Computed values

[DFT-r2SCAN] AlGa₆Ca₂ [P3̄m1]: hyperbolic bandwidth = 0.00 eV, average interband contribution to Im(ε) in the 800–2500 nm range = 60